First-principles data

Mg₂Zn₂S₂TeSe (#6) by DFT (r2SCAN) -> formation energy per atom -1.09 eV atom⁻¹
Sr₃Zn₂P₄ (#12) by DFT-PBEsol -> formation energy per atom -0.88 eV atom⁻¹
IrCu15 (P-6m2) by SevenNet-0 (machine-learned potential) -> formation energy per atom 0.03 eV atom⁻¹
NbV₂Se₄Te₂ (#156) by r2SCAN+D3(BJ) (remark: doubtful: it includes the strain energy of another functional's geometry) -> formation energy per atom -0.68 eV atom⁻¹
Ti₇As (#139) by DFT (r2SCAN) -> formation energy per atom -0.23 eV atom⁻¹
EuCuAs (#109) by hybrid DFT (HSE06) (remark: doubtful: it includes the strain energy of another functional's geometry) -> formation energy per atom -0.91 eV atom⁻¹
ScIrFeB₂ (#119) by DFT (LDA) (remark: doubtful) -> formation energy per atom -0.66 eV atom⁻¹
K₂Sb₂Fe₂O₇ (#164) by PBE+U -> formation energy per atom -1.84 eV atom⁻¹
NaSn₂As₂ (#166) by DFT (r2SCAN) -> formation energy per atom -0.32 eV atom⁻¹
CS2 (R-3c) by r2SCAN+D3(BJ) -> formation energy per atom 0.20 eV atom⁻¹
Sr₃ScPt₄ (#123) by hybrid DFT (HSE06) -> formation energy per atom -0.89 eV atom⁻¹
MgLa₂Te₄ (#166) by rev-vdW-DF2 -> formation energy per atom -1.27 eV atom⁻¹
Fe₂Ir (#12) by PET-OMat-S (machine-learned potential) -> formation energy per atom -0.02 eV atom⁻¹
Ga7N6Sb (R3m) by SevenNet-0 (machine-learned potential) -> formation energy per atom -0.33 eV atom⁻¹
HfSeTe (C2) by r2SCAN+rVV10 (remark: doubtful: it includes the strain energy of another functional's geometry) -> formation energy per atom -1.06 eV atom⁻¹
Zr₄N₅ (#12) by optB88-vdW (remark: doubtful: it includes the strain energy of another functional's geometry) -> formation energy per atom -1.89 eV atom⁻¹
Au₃Sn (#139) by optB86b-vdW -> formation energy per atom -0.06 eV atom⁻¹
Y₄CuAg₂In (#166) by DFT-PBEsol -> formation energy per atom -0.36 eV atom⁻¹
FrRb2TaTe4 (I-42m) by hybrid DFT (HSE06) -> formation energy per atom -0.89 eV atom⁻¹
Sc5Ag4Sn (P4/mmm) by DFT-PBEsol -> formation energy per atom -0.37 eV atom⁻¹
Li₃MgIn₄ (#115) by DFT-PBEsol -> formation energy per atom -0.21 eV atom⁻¹
NaZr₂Cl₆ (#162) by DFT-PBEsol -> formation energy per atom -1.71 eV atom⁻¹
TaNb₂W₄Cu (#166) by DFT (LDA) (remark: doubtful: it includes the strain energy of another functional's geometry) -> formation energy per atom 0.12 eV atom⁻¹
SnTe3 (P4/mmm) by SCAN+rVV10 -> formation energy per atom -0.08 eV atom⁻¹
CrTe₅ (#63) by SevenNet-l3i5 (machine-learned potential) (remark: doubtful: it includes the strain energy of another functional's geometry) -> formation energy per atom -0.03 eV atom⁻¹
BaTiP₂ (#166) by hybrid DFT (HSE06) (remark: doubtful: it includes the strain energy of another functional's geometry) -> formation energy per atom -1.06 eV atom⁻¹
Fe₂Co₃PtNi₂ (#25) by DFT (LDA) (remark: doubtful: it includes the strain energy of another functional's geometry) -> formation energy per atom 0.01 eV atom⁻¹
SrPdIn (#62) by DFT (r2SCAN) -> formation energy per atom -0.73 eV atom⁻¹
V₃S₅Se (#156) by DFT (LDA) (remark: doubtful: it includes the strain energy of another functional's geometry) -> formation energy per atom -1.08 eV atom⁻¹
GdNiGa₄Ge₂ (#166) by MACE-MPA-0 (machine-learned potential) -> formation energy per atom -0.37 eV atom⁻¹
MgGaB4 (Immm) by MS2 (remark: doubtful: it includes the strain energy of another functional's geometry) -> formation energy per atom 0.04 eV atom⁻¹
C26H12Cl4GaSe14 (P21/m) by TM (remark: doubtful: it includes the strain energy of another functional's geometry) -> formation energy per atom 0.11 eV atom⁻¹